Crystal & Space group & Functional & Result \\
\hline
Rb-Sn compound RbSn & I4$_1$/acd, No. 142 & DFT-r2SCAN & calculated density 4.00 g/cm³; ΔE vs. competing phases -133 meV atom⁻¹; E$_{coh}$ per atom 2.38 eV/atom \\
Ti$_5$In$_2$Sb (titanium indium antimonide) & I4/mcm, No. 140 & DFT-r2SCAN & calculated density 6.39 g/cm³; ΔE vs. competing phases 102 meV atom⁻¹; E$_{coh}$ per atom 4.10 eV/atom; total density of states (TDOS) at E$_F$ 0.56 per eV per atom \\